Simulation summary

gas-phase oxidative addition Ru(CH3)Cp(CO) + GeH4 → RuH(GeH3)(CH3)Cp(CO) by ωB97X-D3(BJ) → Hirshfeld charge on the Ru in the product 0.30 e
gas-phase oxidative-addition pathway from RuCl2(CO)2 + SiH2Cl2 to RuH(SiHCl2)Cl2(CO)2 by ωB97X-D3(BJ) (remark: a species has a lower, rearranged form; a species has a lower isomer) → Hirshfeld charge on the Ru in the product 0.31 e